Simulation summary

Formula; Symmetry; System; Theory; Remark; Result
tetragonal Sr-Mn-Zn-Bi compound Sr2Mn2ZnBi3; #107; -; SevenNet-0 (machine-learned potential); without LO-TO splitting; highest optical phonon frequency at Γ 191 cm⁻¹
tetragonal sodium silver oxide (NaAgO); #139; -; r²SCAN; -; hole effective mass m_h* harmonically averaged over directions 3.500 mₑ
cubic strontium hexaboride; #221; -; PET-OMAD-S (machine-learned potential); -; average volume per atom 10.4 Å³/atom
tetragonal potassium sodium chloride (K4NaCl5); #139; at p = 4 GPa; r2SCAN+rVV10; -; calculated energy gap 6.01 eV
trigonal Mn-Fe compound MnFe2; #164; -1.5% (0001) biaxial strain; LDA; -; average volume per atom 9.6 Å³/atom
cubic titanium palladium germanide (Ti4Pd7Ge6); #229; -; PBE; -; calculated energy gap 0.00 eV
monoclinic lanthanum tantalum niobium oxide (La2TaNbO8); #5; -2.25% (100) biaxial strain; PET-OMat-S+D3(BJ) (machine-learned potential); -; "strain energy per atom 8.631 meV atom⁻¹; mean in-plane stress (negative in compression) -4.746 GPa"
cubic strontium ruthenium sulfide (SrRuS3); #221; -; PBE; -; total magnetic moment per atom 0.53 μB per atom